Computed values

| Crystal | Space group | Method | Poisson's ratio (Hill average) | Longitudinal speed of sound in a polycrystal [km/s] | Transverse speed of sound in a polycrystal [km/s] | Elastic Debye temperature [K] |
|---|---|---|---|---|---|---|
| Hf3MoC4 | Pm-3m | DFT-PBEsol | 0.214 | 6.666 | 4.023 | 584.8 |
| rock-salt SrSe | Fm-3m | r2SCAN+D3(BJ) | 0.228 | 4.399 | 2.611 | 275.8 |